{"compound": "CaY4Bi5", "space_group": "I4/m", "system": "slab: large", "method": "RPBE", "adsorption energy of H by RPBE [eV]": 0.32, "adsorption energy of CO by RPBE [eV]": -0.48, "adsorption energy of H less that of CO by RPBE [eV]": 0.80}
{"compound": "CsPd2As2", "space_group": "C2/m", "method": "r2SCAN", "volume [Å³/atom]": 26.7}
{"compound": "cubic Dy4IrAl", "space_group": "#216", "method": "r2SCAN", "mean energy of a set of vacancies [eV]": 1.56}
{"compound": "monoclinic BiScO4", "space_group": "#13", "method": "r²SCAN+rVV10", "formation energy [eV/atom]": -2.21}